Crystal & Space group & Theory & Result \\
\hline
tetragonal K₂HgSiSe₄ & I4̄2m & r2SCAN+rVV10 & calculated density 4.84 g/cm3; formation energy ΔEcp relative to the most competing phases 0 meV per atom; E_coh 3.19 eV/atom \\
rhombohedral ZnSb₂O₃Cl₂ & R32 & r2SCAN+D4 & calculated density 4.56 g/cm3; formation energy ΔEcp relative to the most competing phases 78 meV per atom \\